Calculated properties

Compound & Space group & System & Functional & Remark & Result \\
\hline
ordered W0.5Mo0.5Ge0.5Si1.5 & Cm & (001) biaxial strain, ε = +2% & PET-MAD-S 1.6 (machine-learned potential) & - & volume 14.1 Å³/atom \\
WMoS4 & - & sheet & r2SCAN & doubtful & hole mass (harmonic mean over directions) 2.544 m_e \\
Sn5Ge7 & C2 & (010) biaxial strain, ε = +1.5% & HSE06 & - & calculated band gap 0.29 eV \\
Sn2ZnS2Se & Imm2 & - & PBEsol & - & density 4.713 g/cm³; mean distance to the nearest neighbour 2.468 Å; lattice constant a 4.071 Å; lattice constant b 11.42 Å; lattice constant c 6.757 Å; mean distance from the Sn site to its 4 nearest neighbours 2.765 Å \\
ordered Cd0.5Zn0.5Te & R-3m & - & PBE & doubtful: it includes the strain energy of another functional's geometry & formation energy -0.22 eV/atom \\
hcp Ag & - & (0001) biaxial strain, ε = +0.75% & PBE & without LO-TO splitting & highest zone-center phonon frequency 157 cm-1 \\
MoN & P63/mmc & - & PBEsol & without LO-TO splitting & highest zone-center phonon frequency 612 cm-1 \\
LiGaS2 & P3m1 & - & PBEsol & - & shear modulus (Hill average) 17.08 GPa; Young's modulus (Hill average) 45.27 GPa; elastic constant C11 83.14 GPa; elastic constant C12 40.40 GPa; elastic constant C13 22.84 GPa; elastic constant C33 60.71 GPa \\